Computed values

Crystal	Space group	Case	Functional	Result	measured
MgBeS2	I-42d	temperature: 300	r2SCAN+rVV10	lattice thermal conductivity along c at 300 K by the Boltzmann equation in r2SCAN 21.27 W/(m K)	-
Tl₂CuCdScTe₄	C2/m, no. 12	-	r2SCAN	lattice thermal conductivity along c at 300 K by the Boltzmann equation in r2SCAN 0.18 W/(m K)	-
CuBe₂BS₄	I4̄2m, no. 121	temperature: 300	r2SCAN+rVV10	lattice thermal conductivity along c at 300 K by the Boltzmann equation in r2SCAN 24.60 W/(m K)	-
RbGaSb₄	Pnma, no. 62	temperature: 300	r2SCAN+rVV10	lattice thermal conductivity along c at 300 K by the Boltzmann equation in r2SCAN 0.73 W/(m K)	-
monoclinic As₂Te₃	-	temperature: 300	r2SCAN+rVV10	lattice thermal conductivity along c at 300 K by the Boltzmann equation in r2SCAN 0.97 W/(m K)	thermal conductivity 0.025 W/(cm K) (300 K, lattice part)
Be2B2O5	Cm	temperature: 300	r2SCAN	lattice thermal conductivity along c at 300 K by the Boltzmann equation in r2SCAN 64.47 W/(m K)	-
WMo₂S₆	Cmcm, no. 63	temperature: 300	r2SCAN+rVV10	lattice thermal conductivity along c at 300 K by the Boltzmann equation in r2SCAN 3.35 W/(m K)	-
MgSi₁₀C₁₀	R3m, no. 160	temperature: 300	r2SCAN	lattice thermal conductivity along c at 300 K by the Boltzmann equation in r2SCAN 47.85 W/(m K)	-
BeGeAs2	I-42d	temperature: 300	r2SCAN	lattice thermal conductivity along c at 300 K by the Boltzmann equation in r2SCAN 45.24 W/(m K); rise in the lattice thermal conductivity in r2SCAN at 300 K with one isotope of each element 5.9 %	-
Na₂GaAlSn₄	P2₁, no. 4	temperature: 300	r2SCAN	lattice thermal conductivity along c at 300 K by the Boltzmann equation in r2SCAN 1.16 W/(m K)	-
LiTiPdIn	F4̄3m, no. 216	temperature: 300	r2SCAN	lattice thermal conductivity along c at 300 K by the Boltzmann equation in r2SCAN 8.54 W/(m K)	-
LuBiTeO₆	P2₁2₁2₁, no. 19	temperature: 300	r2SCAN	lattice thermal conductivity along c at 300 K by the Boltzmann equation in r2SCAN 2.10 W/(m K)	-
NaZnGa₃As₂Se₂	P3m1, no. 156	temperature: 300	r2SCAN	lattice thermal conductivity along c at 300 K by the Boltzmann equation in r2SCAN 1.36 W/(m K)	-
sillimanite (Al2SiO5)	Pnma	temperature: 300	r2SCAN	lattice thermal conductivity along c at 300 K by the Boltzmann equation in r2SCAN 28.39 W/(m K)	thermal conductivity 9.1 W/(m K) (sillimanite, dense, approximate)
ZnBeSe2	R3m	temperature: 300	r2SCAN+rVV10	lattice thermal conductivity along c at 300 K by the Boltzmann equation in r2SCAN 19.97 W/(m K); rise in the lattice thermal conductivity in r2SCAN with dispersion forces at 300 K with one isotope of each element 10.3 %	-
TlPbTa2O5F3	P21/c	temperature: 300	r2SCAN	lattice thermal conductivity along c at 300 K by the Boltzmann equation in r2SCAN 0.81 W/(m K)	-